CrFe4Co10Ge5 (R-3m) by r²SCAN → resistivity × MFP, worst axis 31.4 ×10⁻¹⁶ Ω m², transport spin polarization 100 %
Nb4InC2P (P-6m2, No. 187) by r²SCAN → resistivity × MFP, worst axis 25.5 ×10⁻¹⁶ Ω m²